DFT results

- ferroelectric orthorhombic hafnium oxide, substitutional carbon impurity at the oxygen site, charge -1, spin 1/2, on the O site with 4 Hf at a mean 2.18 Å, about C1 symmetry, nucleus: O with 4 Hf at 2.14 to 2.25 Å, 2.52 Å from the atom with the most spin: r2SCAN on HSE06 geometries (remark: the electron may be partly the host's own) ¹⁷O CQ 1.07 MHz, spin density integrated over the atom's Voronoi cell 0.065 electrons
- nitrogen substituting for oxygen in amorphous indium gallium zinc oxide (In:Ga:Zn = 5:1:6), charge -1, as a nitride ion, with N bonded to In at 2.17 Å, In at 2.23 Å, In at 2.24 Å, In at 2.30 Å: r2SCAN (remark: a learned potential made the glass) highest harmonic LVM wavenumber of the defect in a rigid host 578 1/cm, Bader charge of that N -1.56 e